Simulation summary

## incoming H atom adsorbed on Ir(111) with 5.8 O per nm² already on the surface, 1.03 nm² cell
rev-vdW-DF2 results
q_Bader(ads): -0.05 e
ΔΦ (after minus before adsorption): 0.01 eV
highest unscaled harmonic adsorbate frequency ω_max: 2123 cm^-1

## HfCl4 adsorbed on H-terminated Si(100)-(2×1) with one H per dimer atom, coverage 0.85 per nm², intact
r2SCAN+rVV10 results
total Bader charge summed over the adsorbate atoms, net of nuclear charge: -0.05 e
vacuum energy level shift on adsorption: 0.40 eV

## SiCl4 adsorbed on the clean W(110) surface, coverage 0.88 per nm², intact
r2SCAN+rVV10 results
remark: at best metastable, as a reacted form is lower in r2SCAN+rVV10
total Bader charge summed over the adsorbate atoms, net of nuclear charge: -0.13 e
change in surface work function due to the adsorbate: -0.96 eV

## CH2C(CH2)NH2 adsorbate on the mixed molybdenum/nitrogen termination of beta-Mo2N(001)
rev-vdW-DF2 results
remark: the program warned about an electronic state
q_Bader(ads): -0.62 e
ΔΦ upon adsorption (1 adsorbate per 1.08 nm²): -0.64 eV
highest unscaled harmonic adsorbate frequency ω_max: 3425 cm^-1

## cyclo[C(CCH)CHCH(O)CHCHCH](ads) on Mo(111)
rev-vdW-DF2 results
q_Bader(ads): -2.46 e
ΔΦ upon adsorption (1 adsorbate per 1.2 nm²): -0.23 eV
highest unscaled harmonic adsorbate frequency ω_max: 3080 cm^-1

## (2,4-dimethylpentadienyl)(ethylcyclopentadienyl)ruthenium adsorbed on amorphous SiO2 with 2.1 OSiMe3 and 2.1 OH per nm², coverage 0.69 per nm², intact
r2SCAN+rVV10 results
remark: distant slab atoms move, so it may depend on the cell's size; one small patch, and a learned potential made the glass; the surface is metastable, as it has a lower form
total Bader charge summed over the adsorbate atoms, net of nuclear charge: 0.04 e
vacuum energy level shift on adsorption: -0.57 eV

## NiCp adsorbed on Si-terminated NiSi2(111)
rev-vdW-DF2 results
q_Bader(ads): -0.64 e
ΔΦ upon adsorption (1 adsorbate per 1.15 nm²): -0.42 eV
highest unscaled harmonic adsorbate frequency ω_max: 3133 cm^-1

## CF on bare C54-phase TiSi2(001), coverage 0.64 per nm², intact
r2SCAN+rVV10 results
remark: the thin slab distorts; the surface is metastable, as it has a lower form; at best metastable, as a reacted form is lower in r2SCAN+rVV10
total Bader charge summed over the adsorbate atoms, net of nuclear charge: -2.03 e
change in surface work function due to the adsorbate: 0.19 eV
modulus of the adsorbate's Hirshfeld-projected spin magnetic moment: 0.00 Bohr magnetons

## P2 adsorbed on the Al-terminated (110) surface of γ-TiAl
rev-vdW-DF2 results
q_Bader(ads): -2.69 e
ΔΦ upon adsorption (1 adsorbate per 1.37 nm²): 0.11 eV
highest unscaled harmonic adsorbate frequency ω_max: 305 cm^-1

## Ru(EtCp)2 adsorbed on bare amorphous InGaZnO4, coverage 0.86 per nm², intact
r2SCAN+rVV10 results
remark: one small patch, and a learned potential made the glass; a bond of the surface opens
total Bader charge summed over the adsorbate atoms, net of nuclear charge: 0.37 e
vacuum energy level shift on adsorption: -1.94 eV

## GaMe3 adsorbed on bare Ge(100), with buckled dimers (p(2×2)), coverage 0.78 per nm², intact
r2SCAN+rVV10 results
remark: distant slab atoms move, so it may depend on the cell's size; at best metastable, as a reacted form is lower in r2SCAN+rVV10
total Bader charge summed over the adsorbate atoms, net of nuclear charge: -0.17 e
vacuum energy level shift on adsorption: 0.35 eV

## SiH adsorbed on Co/Si-terminated CoSi(100)
rev-vdW-DF2 results
q_Bader(ads): 0.08 e
ΔΦ upon adsorption (1 adsorbate per 1.17 nm²): 0.18 eV
highest unscaled harmonic adsorbate frequency ω_max: 1578 cm^-1

## adsorbed BOC(CH3)(CHC(CH3)(O)) on Rh(211)
rev-vdW-DF2 results
q_Bader(ads): -0.31 e
ΔΦ upon adsorption (1 adsorbate per 1.07 nm²): -0.42 eV
highest unscaled harmonic adsorbate frequency ω_max: 3022 cm^-1

## Ru(C2H5)Cp(CO)2 adsorbed on Ru(0001) precovered with 3.8 NH per nm², 1.59 nm² cell
rev-vdW-DF2 results
q_Bader(ads): -0.92 e
ΔΦ (after minus before adsorption): -0.37 eV
highest unscaled harmonic adsorbate frequency ω_max: 3164 cm^-1

## HF adsorbed on θ-TaN(0001), with a full layer of NH in the places of the next N, coverage 1.12 per nm², intact
r2SCAN+rVV10 results
remark: an idealized termination
total Bader charge summed over the adsorbate atoms, net of nuclear charge: -0.06 e
change in surface work function due to the adsorbate: 0.73 eV

## ZrCp(NMe2)3 adsorbed on Si0.5Ge0.5(100)-(2×1), with one Cl on each dimer atom, coverage 0.82 per nm², intact
r2SCAN+rVV10 results
remark: the gap nearly closes, so it's sensitive to the cell and method; one random arrangement of the alloy
total Bader charge summed over the adsorbate atoms, net of nuclear charge: 0.09 e
vacuum energy level shift on adsorption: -0.34 eV

## SiH adsorbed on Ni/Si-terminated NiSi(111)
rev-vdW-DF2 results
q_Bader(ads): 0.06 e
ΔΦ upon adsorption (1 adsorbate per 1.16 nm²): -0.04 eV
highest unscaled harmonic adsorbate frequency ω_max: 2076 cm^-1

## Pt(CH2) adsorbed on Pt(111)
rev-vdW-DF2 results
q_Bader(ads): 0.06 e
ΔΦ upon adsorption (1 adsorbate per 1.29 nm²): -0.50 eV
highest unscaled harmonic adsorbate frequency ω_max: 3001 cm^-1

## H2O adsorbed on fluorinated β-Ga2O3(010), with 2.9 terminal F and 8.7 bridging F per nm², coverage 0.73 per nm², intact
r2SCAN+rVV10 results
remark: the surface is metastable, as it has a lower form
total Bader charge summed over the adsorbate atoms, net of nuclear charge: 0.11 e
vacuum energy level shift on adsorption: -0.40 eV

## Mo(N(CH3)2)3 adsorbed on Si-terminated hexagonal MoSi2(10-11)
rev-vdW-DF2 results
q_Bader(ads): -0.76 e
ΔΦ upon adsorption (1 adsorbate per 1.78 nm²): -1.30 eV
highest unscaled harmonic adsorbate frequency ω_max: 3041 cm^-1

## BF3 + bare TiN(111) (Ti-terminated) system, coverage 1.08 per nm², intact
r2SCAN+rVV10 results
remark: the slab's magnetism is unchecked; the slab's magnetism is probably much exaggerated
total Bader charge summed over the adsorbate atoms, net of nuclear charge: -1.25 e
change in surface work function due to the adsorbate: -0.03 eV
modulus of the adsorbate's Hirshfeld-projected spin magnetic moment: 0.19 Bohr magnetons

## ZrCp(NMe2)3 adsorbed on hydroxylated wurtzite ZnO(10-10), with 3.0 terminal OH, 3.0 bridging OH and 3.0 H2O per nm², coverage 0.75 per nm², intact
r2SCAN+rVV10 results
remark: at best metastable, as a reacted form is lower in r2SCAN+rVV10
total Bader charge summed over the adsorbate atoms, net of nuclear charge: 0.08 e
vacuum energy level shift on adsorption: -0.11 eV

## ZnEt2 adsorbed on amorphous Si3N4 with 4.3 NH2 and 4.3 NH per nm², coverage 0.43 per nm², intact
r2SCAN+rVV10 results
remark: one small patch, and a learned potential made the glass; the surface is metastable, as it has a lower form
total Bader charge summed over the adsorbate atoms, net of nuclear charge: -0.14 e
vacuum energy level shift on adsorption: 0.56 eV

## SiF2N(CH3)2 adsorbate on NbSi2(10-12), Si-terminated
rev-vdW-DF2 results
q_Bader(ads): -0.54 e
ΔΦ upon adsorption (1 adsorbate per 1.53 nm²): -0.29 eV
highest unscaled harmonic adsorbate frequency ω_max: 3048 cm^-1

## atomic Al adsorbed on Al/Ni-terminated NiAl(110) precovered with 3.2 I per nm², 0.94 nm² cell
rev-vdW-DF2 results
q_Bader(ads): 0.70 e
ΔΦ (after minus before adsorption): -0.09 eV
highest unscaled harmonic adsorbate frequency ω_max: 236 cm^-1

## CH4 adsorption on fluorinated bixbyite Y2O3(111), bridging F coverage 3.1 nm⁻², coverage 0.52 per nm², intact
r2SCAN+rVV10 results
total Bader charge summed over the adsorbate atoms, net of nuclear charge: -0.01 e
vacuum energy level shift on adsorption: -0.08 eV

## Br(ads) on Al3Sc(111) with Al/Sc termination and 12.1 N(ads) per nm² already present, 1.16 nm² cell
rev-vdW-DF2 results
remark: the surface itself rearranges; the layer rearranges into a lower form than its reference; an adsorbed state may be short-lived; the layer has a lower arrangement that the search missed; may include a further rebuilding of the surface
q_Bader(ads): -0.80 e
ΔΦ (after minus before adsorption): 0.31 eV
highest unscaled harmonic adsorbate frequency ω_max: 160 cm^-1

## RuO4 adsorbed on amorphous HfO2 with 6.7 OH per nm², coverage 0.84 per nm², intact
r2SCAN+rVV10 results
remark: the gap nearly closes, so it's sensitive to the cell and method; one small patch, and a learned potential made the glass
total Bader charge summed over the adsorbate atoms, net of nuclear charge: -0.24 e
vacuum energy level shift on adsorption: 0.07 eV

## pyridine adsorbed on fluorinated rutile SnO2(110), with 4.7 terminal F and 4.7 bridging F per nm², coverage 0.78 per nm², intact
r2SCAN+rVV10 results
total Bader charge summed over the adsorbate atoms, net of nuclear charge: 0.26 e
vacuum energy level shift on adsorption: -1.61 eV

## CH3CH/Cu(111) adsorption system
rev-vdW-DF2 results
q_Bader(ads): -0.39 e
ΔΦ upon adsorption (1 adsorbate per 0.9 nm²): -0.43 eV
highest unscaled harmonic adsorbate frequency ω_max: 2988 cm^-1

## WCl5 adsorbed on hydroxylated hexagonal La2O3(0001) with 10.0 OH per nm², coverage 0.83 per nm², intact
r2SCAN+rVV10 results
remark: one of several forms of this termination; the surface is metastable, as it has a lower form; a bond of the surface opens
total Bader charge summed over the adsorbate atoms, net of nuclear charge: -0.58 e
vacuum energy level shift on adsorption: 2.24 eV
modulus of the adsorbate's Hirshfeld-projected spin magnetic moment: 1.02 Bohr magnetons

## atomic Cl adsorbed on bare GaP(110), coverage 0.80 per nm²
r2SCAN+rVV10 results
total Bader charge summed over the adsorbate atoms, net of nuclear charge: -0.62 e
vacuum energy level shift on adsorption: 0.34 eV
modulus of the adsorbate's Hirshfeld-projected spin magnetic moment: 0.00 Bohr magnetons